{"formula": "ordered Si0.5Sn0.5", "sg": "F-43m, no. 216", "case": "uniaxial strain ∥ [111]: -1%", "xc": "PBE", "calculated smallest direct gap [eV]": 0.372}
{"formula": "wurtzite AlSb", "xc": "PBEsol", "effective mass of electrons [m0]": 0.15, "measured": "AlSb (F-43m): electron mass = 0.3 m_e (approximate)"}
{"formula": "Sn3SeTe2", "sg": "P-3m1, no. 164", "case": "-1.2% biaxial strain parallel to (0001)", "xc": "PBE", "lowest optical phonon frequency at Γ (imaginary shown as negative) [cm⁻¹]": -27.73}
{"formula": "In3P2As", "sg": "Imm2", "xc": "r2SCAN+D3(BJ)", "effective mass of electrons [m0]": 0.05}